rev-vdW-DF2 gives the (11-20) surface of alpha-MoB2 [P6/mmm] (10.6 Å film) a work function φ of 5.5 eV.
PBEsol predicts that RuIr(11-20) [P-6m2] (9.5-Å-thick slab) has a work function φ of 4.8 eV.
RPBE predicts that a free-standing 2D crystal of HfTaSe4 (biaxially strained in-plane by -3%) has a work function φ of 4.6 eV.
revPBE+D3 predicts that Hg substituting for Al (next to 1 Al and 3 Te) in a sheet of Al2TeSe (1 in 18) (remark: doubtful) has a work function φ of 5.0 eV.